Calculated properties

Within RPBE, a neutral In-site vacancy (site 2 of 3) in monoclinic ordered In0.5Ga0.5P (space group Pm) (24-atom host supercell) (remark: doubtful) is found to have a net spin magnetisation per cell of 0.253 μB and a largest on-site spin moment of 0.075 μB.